First-principles data

NaAgSe [Cmme] was studied in r2SCAN meta-GGA, where its m_e* equals 0.40 m0.
BaSrLa2CoTe2O12 [R3] was studied in r²SCAN+rVV10, where its m_e* equals 4.32 m0.